* S-decorated O vacancy near the interface of amorphous Al2O3 on amorphous In3GaZn2O8, 0.4 Å into the amorphous Al2O3 from interface 1: r2SCAN (remark: one site in one model; shallow levels aren't counted; the passivant doesn't stay bonded at the defect; its depth differs with its charge) equilibrium trap charge state with EF at Ev of a-In3GaZn2O8 4 e, stable charge state with the Fermi level at the conduction band minimum of a-In3GaZn2O8 0.00 e
* an O vacancy near the interface of amorphous HfO2 on amorphous In3GaZn2O8, 1.2 Å into the amorphous In3GaZn2O8 from interface 1: HISS (remark: one site in one model; shallow levels aren't counted; the defect moves or rebonds away from this site; a lower structure may be missing) equilibrium trap charge state with EF at Ev of a-In3GaZn2O8 2 e, stable charge state with the Fermi level at the conduction band minimum of a-In3GaZn2O8 0.00 e